r2SCAN with semicore states gives an O atom (bonded to 2 In, 1 Ga and 1 Zn at 1.84 to 2.42 Å) in InGaZnO₄ (amorphous, quench rate = 270 K/ps) (defect-free, quenched sample 3) (remark: such values missed their lab check; a learned potential made the glass) a NQCC C_Q for ¹⁷O of 5.26 MHz.
LAK + Boltzmann transport predicts that fcc Rh(110) under a thin melt-quenched Rh2O3 layer (layer of 45 atoms per nm², mean of 2 samples, 123 Å² surface cell) (remark: the same calculation in r2SCAN missed its lab check; a learned potential made the layer) has a non-specularity 1 − p of electron scattering (0 if specular) of 0.917, a surface-scattering contribution to the resistivity–thickness product per surface, thick-film limit, averaged over current directions of 5.45 μΩ cm nm, a one surface's contribution to (ρ − ρ0)d in a thick film with current along [11̄0] of 4.24 μΩ cm nm and a one surface's contribution to (ρ − ρ0)d in a thick film with current along [001] of 6.67 μΩ cm nm.
scalar-relativistic ωB97M-V gives a single gas-phase pair of neutral Co and Cs atoms (lowest electronic state found, spin-unrestricted) (remark: unlike r2SCAN's) a net number of unpaired spins at a separation of 0.4 Å of 2, a net number of unpaired spins at a separation of 0.5 Å of 2 and a net number of unpaired spins at a separation of 0.6 Å of 0.00.
ωB97M-V/C-PCM//B3LYP-D4 gives the aqueous reaction H2O2 + Si(OH)(AsH2)(SiH3)2 → H2O + Si(OH)(AsH2)(SiH3)(OSiH3) (undissociated molecules at 1 mol/L in pure water, no explicit solvent) (remark: checked against only a few measurements) a ΔG of reaction (25 °C) of -525.1 kJ/mol.
one-shot HSE06 on r2SCAN+rVV10 orbitals and geometries predicts that a substrate-free HfO₂ film with a thickness of 8 cation layers, cut parallel to the (101) plane of the polar Pca21 crystal (polar axis c, with 1 × (NH2⁻ added on the positive face and H⁺ added on the negative face) per 36 Å² cell) (remark: this method missed its lab check; sensitive to the arrangement of H; the k-mesh can miss a band edge) has an ionization energy from the bulk VBM at the positive polar surface of 7.26 eV and an IP (bulk VBM, P⁻ surface) of 6.90 eV.
r2SCAN-D4//ωB97X-D3(BJ) predicts that gaseous ZnCl2(py) (name: dichloro(pyridine)zinc) (remark: not checked against measurements) has a first adiabatic ionization energy of 9.29 eV, a vertical first electron affinity of 0.68 eV, an AEA of 1.18 eV and a vertical detachment energy (VDE) of the anion of 1.45 eV.
B2GP-PLYP-D3(BJ)//ωB97X-D3(BJ) gives O atom loss from gaseous BiOF to form BiF (remark: not checked against measurements) a bond dissociation energy (BDE) at 0 K of 3.72 eV.
r2SCAN+rVV10 with HSE06 band edges predicts that the point defect Ru_{Cd} in cadmoselite (CdSe) has an upper limit of the stable charge-state range of 2 e and a q_min (lowest stable charge state) of 0.00 e.